Calculated properties

low-density a-InGaZnO₄ model with ρ = 5.24 g·cm⁻³, O atom (bonded to 2 Ga and 1 Zn; 3.46 Å from the defect) at an O vacancy (charge 0; the missing O was bonded to 2 In, 1 Ga and 1 Zn; nearest metals Ga at 1.6 Å, Zn at 1.7 Å, In at 2.5 Å, In at 3.2 Å and Ga at 3.8 Å) by HSE06 on r2SCAN geometries (remark: such values missed their lab check; a learned potential made the glass) => quadrupole coupling C_Q of ¹⁷O 4.96 MHz
densified a-SiO₂, one CO2 molecule, min.-energy site, 1 cell, d(center–nearest atom) = 2.01 Å in pristine glass, min. contact d(C···O) = 2.47 Å by rev-vdW-DF2 on r2SCAN+rVV10 geometries (remark: not checked against measurements; the glass is a bond-switching model) => solution energy (from the free gas, negative if bound) 0.41 eV